Computed values

MgSmTl (space group No. 189) was studied in hybrid DFT (HSE06), where its undoped Seebeck coefficient (300 K) equals -13 μV/K, its undoped Seebeck coefficient (600 K) equals -23 μV/K and its undoped Seebeck coefficient (900 K) equals -23 μV/K.
Within HSE06 + SOC, p-type carriers in AlBeNa3O8Si2 (space group No. 18) is found to have a highest power factor over relaxation time (300 K) of 24 ×10¹⁰ W/(m K² s), a highest power factor over relaxation time (600 K) of 23 ×10¹⁰ W/(m K² s) and a highest power factor over relaxation time (900 K) of 20 ×10¹⁰ W/(m K² s).
Within r2SCAN+U, FeO (space group No. 15) is found to have a rms displacement along one axis at 298 K (Fe) of 0.075 Å and a rms displacement along one axis at 298 K (O) of 0.079 Å.
CaCrO4 (space group No. 63) was studied in DFT (r2SCAN) (remark: without LO-TO splitting), where its top optical phonon equals 1009 cm⁻¹.
Within DFT (r2SCAN), α-Si3N4 (space group P31c) (remark: signs depend on the cell's orientation) is found to have an ions' part of the Pockels coefficient (r51) of 0.00 pm/V, an ions' part of the Pockels coefficient (r13) of -0.03 pm/V, an ions' part of the Pockels coefficient (r33) of 0.17 pm/V and an ions' part of the Pockels coefficient (r11) of 0.06 pm/V.
Within DFT (r2SCAN), Ba4MgN6Si2 (space group No. 70) is found to have a rms displacement along one axis at 298 K (Ba) of 0.098 Å, a rms displacement along one axis at 298 K (Mg) of 0.087 Å, a rms displacement along one axis at 298 K (Si) of 0.076 Å and a rms displacement along one axis at 298 K (N) of 0.104 Å.
LuHCl (space group R-3m) was studied in HSE06 + SOC, where its undoped Seebeck coefficient (300 K) equals -21 μV/K, its undoped Seebeck coefficient (600 K) equals -29 μV/K and its undoped Seebeck coefficient (900 K) equals -32 μV/K.
Within DFT (r2SCAN), LiGaRh4O8 (space group F-43m) (at 600 K) is found to have a frequency below which heat is carried (50%) of 75 cm-1 and a frequency below which heat is carried (90%) of 167 cm-1.